Computed values

L21 CrCo2Al, (111) in-plane biaxial strain of +1.5%, no out-of-plane cell relaxation
functional: PBEsol
near-Fermi-level density of states (DOS, window half-width ≈ 0.2 eV): 0.990 states/eV per atom
mean magnitude of the group velocity on the Fermi surface: 1.250 10⁵ m/s
spin polarization near E_F: 99.11 %
highest spin moment of any atom: 1.516 μ_B
average in-plane stress (σ_xx + σ_yy)/2 (tensile > 0): 7.555 GPa

Sn3Pb3Si2 [Pmm2], under an applied pressure of 2 GPa
functional: PBEsol
near-Fermi-level density of states (DOS, window half-width ≈ 0.2 eV): 0.176 states/eV per atom

RhCuAl4 [I422]
functional: revPBE
near-Fermi-level density of states (DOS, window half-width ≈ 0.2 eV): 0.381 states/eV per atom

ScVI6 [P-31m]
functional: r2SCAN
near-Fermi-level density of states (DOS, window half-width ≈ 0.2 eV): 0.699 states/eV per atom
spin polarization near E_F: 98.08 %
highest spin moment of any atom: 2.002 μ_B

RuFe5Pt2 [Cmmm], +0.75% shear, axes [100] and [010]
functional: PBE
near-Fermi-level density of states (DOS, window half-width ≈ 0.2 eV): 1.357 states/eV per atom
spin polarization near E_F: -4.44 %
highest spin moment of any atom: 2.708 μ_B
strain energy per atom: 0.256 meV atom⁻¹
stress in shear: 0.834 GPa

ordered W0.5Mo0.5N [Imm2], +1% strain along the [100] axis, no transverse cell relaxation
functional: PBEsol
remark: doubtful: the average over energy may be far from the value at the Fermi level itself, and can even change the other way
near-Fermi-level density of states (DOS, window half-width ≈ 0.2 eV): 0.424 states/eV per atom

Zr2CSn MAX phase [P63/mmc]
functional: PBE
near-Fermi-level density of states (DOS, window half-width ≈ 0.2 eV): 0.390 states/eV per atom

ScAs2S4I [P4/mmm], lattice fixed to that of ScSb2S4I
functional: r2SCAN
near-Fermi-level density of states (DOS, window half-width ≈ 0.2 eV): 0.520 states/eV per atom

TaAl3 [Cmmm], lattice fixed to that of TaW3
functional: PBE
near-Fermi-level density of states (DOS, window half-width ≈ 0.2 eV): 0.466 states/eV per atom
mean magnitude of the group velocity on the Fermi surface: 6.637 10⁵ m/s

NbNiAl2 [I-4m2], -1.5% equibiaxial strain in (001)
functional: r2SCAN
near-Fermi-level density of states (DOS, window half-width ≈ 0.2 eV): 0.808 states/eV per atom
strain energy per atom: 4.667 meV atom⁻¹
average in-plane stress (σ_xx + σ_yy)/2 (tensile > 0): -3.379 GPa

KSrFe4As4 [C2/m]
functional: PBE
near-Fermi-level density of states (DOS, window half-width ≈ 0.2 eV): 0.882 states/eV per atom

MnP-type NiSi [Pnma], -1.5% biaxial strain in the (001) plane
functional: r2SCAN
near-Fermi-level density of states (DOS, window half-width ≈ 0.2 eV): 0.253 states/eV per atom
strain energy per atom: 6.254 meV atom⁻¹
average in-plane stress (σ_xx + σ_yy)/2 (tensile > 0): -5.501 GPa

AgTe3 [Im-3m], -0.75% uniaxial strain along [111]
functional: LDA
remark: doubtful
near-Fermi-level density of states (DOS, window half-width ≈ 0.2 eV): 0.383 states/eV per atom
mean magnitude of the group velocity on the Fermi surface: 8.463 10⁵ m/s

AuZn2Sn2 [Ccc2], +1.5% uniaxial deformation along [010]
functional: PBE+D3(BJ)
near-Fermi-level density of states (DOS, window half-width ≈ 0.2 eV): 0.385 states/eV per atom

Pd6AlBBi [P-6]
functional: LAK
near-Fermi-level density of states (DOS, window half-width ≈ 0.2 eV): 0.286 states/eV per atom

Lu2MoN2O2 [P-6m2], under an applied pressure of 2.5 GPa
functional: LAK
near-Fermi-level density of states (DOS, window half-width ≈ 0.2 eV): 0.150 states/eV per atom
highest spin moment of any atom: 1.216 μ_B